Calculated properties

Within HSE06 hybrid DFT, the monoclinic TaV₅C₆ (010) surface [C2/m] (4.4 Å thick) is found to have a density of states within about 0.2 eV of the Fermi level of 0.434 states/eV per atom. the cubic PuRu (110) surface [Pm-3m] (7.0 Å thick) was studied in WC (remark: doubtful), where its density of states within about 0.2 eV of the Fermi level equals 2.850 states/eV per atom, its spin polarisation near the Fermi level equals 72.44 % and its largest spin moment on one atom equals 4.746 μB.